We ran transition-state theory on HSE06-D3(BJ)//r2SCAN+rVV10 on tricarbonyl(trimethylenemethane)ruthenium adsorbed on a full inhibitor layer of aniline (bound by aniline → C6H6N* + H*; 1.4 per nm²) on dried amorphous SiO2, with strained, exposed Si and 1.4 free OH per nm² (1.45 nm² cell, gas at 10 Pa) (remark: not checked against measurements; one patch of a glass that a learned potential made; the slab has a lower form; with estimated vibrations) and found that its log10 of the equilibrium fractional coverage by the intact molecule at 250 °C, ignoring reactions is -7.3.